Simulation summary

compound & symmetry & case & functional & remark & result \\
\hline
tetragonal W2Rh9Zn & P4/mmm & Co(Rh) (site 4 of 4), 11.1% Co & LDA & - & D(E) averaged from about 0.4 eV below to about 0.4 eV above EF 0.863 states/eV per atom \\
hexagonal Ti2Pd2InGa & P-6m2 & Zr(Ti), 1 in 12 & r2SCAN & - & D(E) averaged from about 0.4 eV below to about 0.4 eV above EF 0.662 states/eV per atom \\
tetragonal Sc2Pt2In & P4/mbm & neutral Va(Pt), 30-atom cell & optB88-vdW & - & D(E) averaged from about 0.4 eV below to about 0.4 eV above EF 0.675 states/eV per atom \\
Mg4Sc5Al & P4/mmm & Cd substituting for Mg (14-fold site), 1 in 16 & PBEsol & - & D(E) averaged from about 0.4 eV below to about 0.4 eV above EF 0.957 states/eV per atom \\
monoclinic Ca3Zn2Ga9 & C2/m & In(Ga) (12-fold site), 1 in 18 & r2SCAN & - & D(E) averaged from about 0.4 eV below to about 0.4 eV above EF 0.310 states/eV per atom \\
orthorhombic Mn3Re3Cd2Ge4 & Cmmm & - & PBEsol+SOC & - & D(E) averaged from about 0.4 eV below to about 0.4 eV above EF 0.740 states/eV per atom; largest single-site spin moment (m_max) 2.859 μB; largest single-atom μ_orb (magnitude) 0.102 μB \\
Heusler MnCo2Sn & - & Zn(Mn), 1 in 8 & PBEsol & - & D(E) averaged from about 0.4 eV below to about 0.4 eV above EF 0.522 states/eV per atom; DOS spin polarization near EF 34.62 %; total spin moment per cell 35.37 μB; largest single-site spin moment (m_max) 3.143 μB \\
cubic Co2Al3Si & Fd-3m & - & AM05 & - & D(E) averaged from about 0.4 eV below to about 0.4 eV above EF 0.343 states/eV per atom \\
orthorhombic CaTi2O4 & Cmcm & Re(Ti), 1 in 12 & optB88-vdW & - & D(E) averaged from about 0.4 eV below to about 0.4 eV above EF 0.419 states/eV per atom \\
rhombohedral Zr2TiMoC4 & R3m & P(C) (next to 3 Mo and 3 Zr), 1 in 16 & HSE12s & doubtful: the cell, or its vacuum, may be too small for this result & D(E) averaged from about 0.4 eV below to about 0.4 eV above EF 0.144 states/eV per atom \\
monoclinic Pt3Pd4Au & C2/m & - & r2SCAN & - & D(E) averaged from about 0.4 eV below to about 0.4 eV above EF 1.442 states/eV per atom \\
monoclinic Zr3W3N4 & C2 & neutral Va(N) (site 1 of 2), 30-atom cell & r²SCAN+SOC & - & D(E) averaged from about 0.4 eV below to about 0.4 eV above EF 0.408 states/eV per atom \\
La2ScZn & P4mm & neutral Zn vacancy, 32-atom cell & SOGGA & - & D(E) averaged from about 0.4 eV below to about 0.4 eV above EF 1.357 states/eV per atom \\
trigonal VW4CN4 & P3m1 & F(N) (site 4 of 4), 1 in 16 & r2SCAN & - & D(E) averaged from about 0.4 eV below to about 0.4 eV above EF 0.344 states/eV per atom \\
orthorhombic Ba2PtPd3Ga4 & C222 & Li(Ga) (site 2 of 3), 1 in 12 & LDA & - & D(E) averaged from about 0.4 eV below to about 0.4 eV above EF 0.513 states/eV per atom \\
tetragonal YScRuAg & P4mm & neutral Y(i), 32-atom cell & HSEsol & - & D(E) averaged from about 0.4 eV below to about 0.4 eV above EF 0.442 states/eV per atom \\
rhombohedral YTaN2 & R-3m & Lu(Y), 1 in 7 & rev-vdW-DF2 & - & D(E) averaged from about 0.4 eV below to about 0.4 eV above EF 0.331 states/eV per atom \\
monoclinic Ta8CaPd7 & Cm & middle pair & PBEsol & doubtful: the average over energy may be far from the value at the Fermi level itself, and can even change the other way & D(E) averaged from about 0.4 eV below to about 0.4 eV above EF 0.753 states/eV per atom \\
tetragonal ordered Sn0.2Ge0.8 & I41/a & In(Sn), 1 in 6 & r²SCAN+SOC & - & D(E) averaged from about 0.4 eV below to about 0.4 eV above EF 0.145 states/eV per atom \\
triclinic TaW3S3Se5 & P1 & Bi(W) (next to 1 S and 5 Se), 1 in 6 & LDA & - & D(E) averaged from about 0.4 eV below to about 0.4 eV above EF 0.455 states/eV per atom \\
tetragonal ordered BaIn0.5Ga3.5 & P-4m2 & neutral Va(Ga) (site 4 of 5), 30-atom cell & WC & - & D(E) averaged from about 0.4 eV below to about 0.4 eV above EF 0.324 states/eV per atom \\
orthorhombic Ag7Cu & Cmmm & neutral Va(Ag) (next to 12 Ag), 32-atom cell & HSE12s & doubtful & D(E) averaged from about 0.4 eV below to about 0.4 eV above EF 0.220 states/eV per atom \\
trigonal SnPt3S4Se4 & P3m1 & - & rVV10 & - & D(E) averaged from about 0.4 eV below to about 0.4 eV above EF 0.188 states/eV per atom \\
orthorhombic Ta2NbW13 & Amm2 & - & PBEsol & - & D(E) averaged from about 0.4 eV below to about 0.4 eV above EF 0.415 states/eV per atom; energy of mixing ΔE_mix (reference states: Ta3W13 and Nb3W13, both in space group Amm2) -1.778 meV/atom \\
A15 Ta3Au & Pm-3n & Na(Ta), 1 in 24 & optB86b-vdW & - & D(E) averaged from about 0.4 eV below to about 0.4 eV above EF 0.990 states/eV per atom \\
NbRhCo2 & P4/mmm & neutral Rh vacancy, 32-atom cell & LDA & - & D(E) averaged from about 0.4 eV below to about 0.4 eV above EF 1.066 states/eV per atom \\
Mo5B2P & I4/mcm & Ta substituting for Mo (site 3 of 3), 5% Ta & SOGGA & - & D(E) averaged from about 0.4 eV below to about 0.4 eV above EF 0.632 states/eV per atom \\
orthorhombic CaAg2 & Imma & neutral Va(Ca), 24-atom cell & PBEsol & - & D(E) averaged from about 0.4 eV below to about 0.4 eV above EF 0.370 states/eV per atom \\
rhombohedral Ca4AuAg2In & R-3m & Pt(Au), 1 in 4 & mTASK & - & D(E) averaged from about 0.4 eV below to about 0.4 eV above EF 0.431 states/eV per atom \\
Hf4Ir3Cu & Pmm2 & - & PBEsol & - & D(E) averaged from about 0.4 eV below to about 0.4 eV above EF 0.614 states/eV per atom \\
hexagonal SrPt4B & P6/mmm & - & PBEsol & - & D(E) averaged from about 0.4 eV below to about 0.4 eV above EF 0.516 states/eV per atom \\
trigonal TiPtS3Te & P3m1 & - & r²SCAN+D3(BJ) & - & D(E) averaged from about 0.4 eV below to about 0.4 eV above EF 0.438 states/eV per atom \\